We ran optB88-vdW on Cu₂CrSbTe₄ (R3̄m, rhombohedral) (superlattice with a 1 + 1 repeat) and found that its magnetic moment is 0.38 μB per atom.
When Ni₆MnBi (Fm3̄m, cubic) (superlattice with a 1 + 1 repeat) is calculated with DFT-HSE06, the magnetic moment is 0.80 μB per atom.
We ran SOGGA on Co4NiPt (Pmn21) (2 + 2 superlattice) and found that its magnetic moment is 1.29 μB per atom.
We ran DFT (LDA) on HfVSe₄ (P3̄m1, trigonal) (superlattice with a 1 + 1 repeat) and found that its magnetic moment is 0.17 μB per atom.